Simulation summary

HfZr2SeSTe4 (space group Cm) | LAK (remark: doubtful: it includes the strain energy of another functional's geometry) | excess enthalpy over a mechanical mixture of Cm HfZr2Se2Te4 and Cm HfZr2S2Te4 0.998 meV/atom
Sr2Cu (space group I4/mcm), substitutional Ni on the Cu site, 1 in 8 | DFT (r2SCAN) | lattice constant a 7.640 angstrom | lattice constant c 7.212 angstrom | mean dopant–neighbour distance over the 10 closest atoms 3.321 angstrom | atomic volume change ΔΩ/Ω_0 -1.226 %
Ba3CaTe4 (space group Cmmm), substitutional Sb on the Te site (next to 5 Ba and 1 Ca), 1 in 16 | DFT (r2SCAN) (remark: doubtful) | largest atomic spin magnetic moment 0.545 μB
Li2TaNbO6 (space group P4mm), substitutional Ti on the Nb site, 1 in 4 | hybrid DFT (HSE06) (remark: doubtful: a hybrid seldom loses a moment, so this one has probably kept a false state from its start) | computed largest energy gap near the Fermi level 3.389 eV | computed energy of the lowest unoccupied state relative to the highest occupied state 0.000 eV | net spin magnetic moment per cell 0.000 μB | largest atomic spin magnetic moment 0.000 μB
YAuSi (space group P-6m2) | r2SCAN+SOC | density of states within about 0.2 eV of the Fermi energy 0.477 states/eV per atom | average electron speed at the Fermi level 5.398 10⁵ m/s
SrAgCu (space group I-4m2) | DFT (PBEsol) | volume 23.8 Å³/atom
Mg2Sc2Cu (space group I4/mmm), (110) face, 6.9 Å film | DFT (PBEsol) | work function 3.42 eV
TiPdNiAl (space group F-43m), (110) face, 10.6 Å film | hybrid DFT (HSE06) | computed electronic band gap 0.00 eV
Au2Zn2In (space group I4/mmm), (101) face, 10.7 Å film | DFT (r2SCAN) | work function 4.26 eV
Hf3TaNb2C6 (space group C2/m), (010) surface, 9.6 Å film | rev-vdW-DF2 | density of states within about 0.2 eV of the Fermi energy 0.357 states/eV per atom
Ti3Fe2Pd (space group P4/mmm), (110) face, 4.1 Å film | r2SCAN+rVV10 | density of states within about 0.2 eV of the Fermi energy 0.860 states/eV per atom
LiFeO3 (space group R-3), Mn substituting for Fe, 1 in 8 | hybrid DFT (HSE06) | computed largest energy gap near the Fermi level 1.715 eV | computed energy of the lowest unoccupied state relative to the highest occupied state 0.674 eV | net spin magnetic moment per cell 1 μB | largest atomic spin magnetic moment 2.767 μB